First-principles data

* Ti3O (space group R-3c, no. 167): LDA D(E) averaged from about 0.2 eV below to about 0.2 eV above E_F 0.543 states/eV per atom
* TiZnGe (space group P-6m2): LDA (VWN) D(E) averaged from about 0.2 eV below to about 0.2 eV above E_F 0.718 states/eV per atom, mean carrier speed at the Fermi energy 3.112 10⁵ m/s
* InNiMg (space group I4mm, no. 107): LDA D(E) averaged from about 0.2 eV below to about 0.2 eV above E_F 0.392 states/eV per atom, mean carrier speed at the Fermi energy 6.500 10⁵ m/s
* Ti2Ru3Al (space group P4/mmm): MS-PBEl D(E) averaged from about 0.2 eV below to about 0.2 eV above E_F 0.431 states/eV per atom
* PdNiPt8 (space group P4/m, no. 83), biaxially strained by -1.6% in the (001) plane: LDA+SOC D(E) averaged from about 0.2 eV below to about 0.2 eV above E_F 1.655 states/eV per atom, largest on-site spin moment 0.355 μB, largest orbital moment magnitude on any atom 0.032 μB
* Ru2W3Ta (space group Cmm2, no. 35): r²SCAN+SOC D(E) averaged from about 0.2 eV below to about 0.2 eV above E_F 0.901 states/eV per atom
* TaRhRu2 (space group I-4m2): r2SCAN D(E) averaged from about 0.2 eV below to about 0.2 eV above E_F 0.852 states/eV per atom, mean carrier speed at the Fermi energy 4.336 10⁵ m/s, direction-averaged ω_p 5.930 eV, intraband plasma frequency ω_p (E ∥ ab) 6.060 eV, c-axis Drude plasma frequency 5.662 eV, directionally averaged resistivity–mean free path product 7.018 10⁻¹⁶ Ω m²
* MoSeTe (space group P-3m1, no. 164): HSE06 D(E) averaged from about 0.2 eV below to about 0.2 eV above E_F 0.314 states/eV per atom